1. gas-phase dissociative electron attachment e⁻ + SnMeF3 → SnMeF2⁻ + F: PBE0-D3(BJ)//ωB97X-D3(BJ) (remark: not checked against measurements) reaction threshold energy from thermochemistry at 0 K 1.96 eV
2. gas-phase dissociative ionization e⁻ + Si(CH2tBu)F3 → SiF3⁺ + CH2tBu + 2 e⁻: ωB97M-V//ωB97X-D3(BJ) (remark: not checked against measurements) reaction threshold energy from thermochemistry at 0 K 13.32 eV
3. the gas-phase dissociative electron attachment e⁻ + InCl2Br → InClBr + Cl⁻: B2GP-PLYP-D3(BJ)//ωB97X-D3(BJ) (remark: not checked against measurements) reaction threshold energy from thermochemistry at 0 K 0.06 eV
4. dissociative electron attachment to gas-phase IrCl2(NH2) forming NH2⁻ and IrCl2: CCSD(T)//ωB97X-D3(BJ) (remark: not checked against measurements) reaction threshold energy from thermochemistry at 0 K 2.00 eV
5. dissociative electron attachment to gas-phase BHFCl yielding BHCl⁻ + F: B2GP-PLYP-D3(BJ)//ωB97X-D3(BJ) (remark: not checked against measurements) reaction threshold energy from thermochemistry at 0 K 6.63 eV
6. the gas-phase dissociative electron attachment e⁻ + TiBr2 → TiBr + Br⁻: r2SCAN-D4//ωB97X-D3(BJ) (remark: not checked against measurements) reaction threshold energy from thermochemistry at 0 K 1.04 eV
7. F-atom loss on electron ionization of gaseous SrF2 (products: SrF⁺ + F + 2 e⁻): ωB97M-V//ωB97X-D3(BJ) (remark: not checked against measurements) reaction threshold energy from thermochemistry at 0 K 11.24 eV
8. electron-impact cracking of Si(NH2)4 gas to Si(NH2)3⁺ + NH2 + 2e⁻: PBE0-D3(BJ)//ωB97X-D3(BJ) (remark: not checked against measurements) reaction threshold energy from thermochemistry at 0 K 10.06 eV
9. gas-phase dissociative electron attachment e⁻ + ZnMe(NCO) → ZnMe⁻ + NCO: ωB97M-V//ωB97X-D3(BJ) (remark: not checked against measurements) reaction threshold energy from thermochemistry at 0 K 3.79 eV
10. EI fragmentation BH2(PH3) + e⁻ → [PH3]⁺ + BH2 + 2e⁻ (gas phase): B2GP-PLYP-D3(BJ)//ωB97X-D3(BJ) (remark: not checked against measurements) reaction threshold energy from thermochemistry at 0 K 11.15 eV
11. dissociative electron attachment to gas-phase GeH2I yielding I⁻ and GeH2: r2SCAN-D4//ωB97X-D3(BJ) (remark: not checked against measurements) reaction threshold energy from thermochemistry at 0 K -0.91 eV
12. dissociative electron capture by gaseous SiH3SiH to form the SiH⁻ anion and neutral SiH3: PBE0-D3(BJ)//ωB97X-D3(BJ) (remark: not checked against measurements) reaction threshold energy from thermochemistry at 0 K 1.24 eV
13. the gas-phase dissociative electron attachment e⁻ + ZnMe(nBu) → Zn(nBu)⁻ + CH3: r2SCAN-D4//ωB97X-D3(BJ) (remark: not checked against measurements) reaction threshold energy from thermochemistry at 0 K 2.19 eV
14. As⁻ formation from gaseous As(OH) by electron attachment with loss of neutral OH: ωB97M-V//ωB97X-D3(BJ) (remark: not checked against measurements) reaction threshold energy from thermochemistry at 0 K 2.44 eV
15. gas-phase dissociative electron attachment e⁻ + BMe2(OiPr) → BMe2 + OiPr⁻: PBE0-D3(BJ)//ωB97X-D3(BJ) (remark: not checked against measurements) reaction threshold energy from thermochemistry at 0 K 4.03 eV
16. gas-phase dissociative electron attachment e⁻ + AlH2(NHMe) → AlH2⁻ + NHMe: CCSD(T)//ωB97X-D3(BJ) (remark: not checked against measurements) reaction threshold energy from thermochemistry at 0 K 3.26 eV
17. O-atom loss on electron ionization of gaseous RuO4 (products: RuO3⁺ + O + 2 e⁻): ωB97M-V//ωB97X-D3(BJ) (remark: not checked against measurements; unsure, as CCSD(T) disagrees; the double hybrid and the other functionals disagree) reaction threshold energy from thermochemistry at 0 K 14.38 eV
18. the gas-phase ion-pair formation e⁻ + SiF(OH) → Si(OH)⁺ + F⁻ + e⁻: ωB97M-V//ωB97X-D3(BJ) (remark: not checked against measurements) reaction threshold energy from thermochemistry at 0 K 9.68 eV
19. electron-induced loss of a singly charged oxygen cation from gas-phase OsOCl leaving neutral OsCl and 2 free electrons: PBE0-D3(BJ)//ωB97X-D3(BJ) (remark: not checked against measurements) reaction threshold energy from thermochemistry at 0 K 19.74 eV
20. electron-induced loss of a singly charged bromine cation from gas-phase CFClBrI leaving neutral CFClI and 2 free electrons: ωB97M-V//ωB97X-D3(BJ) reaction threshold energy from thermochemistry at 0 K 14.16 eV
21. gas-phase ion-pair formation e⁻ + AlMe2(NEtMe) → AlMe(NEtMe)⁺ + CH3⁻ + e⁻: CCSD(T)//ωB97X-D3(BJ) (remark: not checked against measurements) reaction threshold energy from thermochemistry at 0 K 9.44 eV
22. the gas-phase ion-pair formation e⁻ + GaH3(NMe3) → GaH2(NMe3)⁺ + H⁻ + e⁻: B2GP-PLYP-D3(BJ)//ωB97X-D3(BJ) (remark: not checked against measurements) reaction threshold energy from thermochemistry at 0 K 8.23 eV
23. the gas-phase dissociative ionization e⁻ + MoFCl5 → MoFCl4 + Cl⁺ + 2 e⁻: ωB97M-V//ωB97X-D3(BJ) (remark: not checked against measurements; far from the other functionals) reaction threshold energy from thermochemistry at 0 K 13.97 eV
24. dissociative electron attachment to gas-phase SOBr2 yielding SBr2⁻ + O: B2GP-PLYP-D3(BJ)//ωB97X-D3(BJ) (remark: not checked against measurements) reaction threshold energy from thermochemistry at 0 K 1.92 eV
25. the gas-phase ion-pair formation e⁻ + Nb(NtBu)(NEt2) → Nb(NEt2)⁺ (rearranged) + NtBu⁻ + e⁻: ωB97M-V//ωB97X-D3(BJ) (remark: not checked against measurements; a ground state's spin is unsure) reaction threshold energy from thermochemistry at 0 K 10.34 eV
26. gas-phase ion-pair formation e⁻ + P(OEt) → P⁻ + OEt⁺ (rearranged) + e⁻: B2GP-PLYP-D3(BJ)//ωB97X-D3(BJ) (remark: not checked against measurements) reaction threshold energy from thermochemistry at 0 K 8.91 eV
27. the gas-phase dissociative ionization e⁻ + AlMe(dmae) → AlMe⁺ + dmae + 2 e⁻, dmae: 2-dimethylaminoethoxo: PBE0-D3(BJ)//ωB97X-D3(BJ) (remark: not checked against measurements) reaction threshold energy from thermochemistry at 0 K 11.60 eV
28. gas-phase dissociative ionization e⁻ + iPrNH2 → CH3CHNH2⁺ + CH3 + 2 e⁻, parent molecule: isopropylamine: ωB97M-V//ωB97X-D3(BJ) reaction threshold energy from thermochemistry at 0 K 9.11 eV
29. the gas-phase dissociative ionization e⁻ + ZnEtCl → ZnEt + Cl⁺ + 2 e⁻: B2GP-PLYP-D3(BJ)//ωB97X-D3(BJ) (remark: not checked against measurements) reaction threshold energy from thermochemistry at 0 K 17.46 eV
30. the gas-phase dissociative ionization e⁻ + PH2(OtBu) → PH2 + OtBu⁺ (rearranged) + 2 e⁻: B2GP-PLYP-D3(BJ)//ωB97X-D3(BJ) (remark: not checked against measurements) reaction threshold energy from thermochemistry at 0 K 9.16 eV
31. electron-induced loss of a singly charged fluorine cation from gas-phase CHF2CF2CH2F leaving neutral CHF2CF2CH2 and 2 free electrons, parent molecule: 1,1,2,2,3-pentafluoropropane: PBE0-D3(BJ)//ωB97X-D3(BJ) reaction threshold energy from thermochemistry at 0 K 21.98 eV
32. I-atom loss on electron ionization of gaseous AsI2 (products: AsI⁺ + I + 2 e⁻): B2GP-PLYP-D3(BJ)//ωB97X-D3(BJ) (remark: not checked against measurements) reaction threshold energy from thermochemistry at 0 K 10.34 eV